First-principles data

r2SCAN predicts that a regular C-C bond with added NH near the interface of SiO2 on the polar faces of 4H-SiC (model 4) (1.1 Å into the 4H-SiC from interface 1, the Si face, (0001), of 4H-SiC against SiO2) (remark: one site in one model; a lower structure may be missing; the defect moves or rebonds away from this site; its depth differs with its charge; not checked against measurements) has a binding energy (positive if bound) relative to a free NH radical (Fermi level at the VBM of 4H-SiC) of 3.80 eV.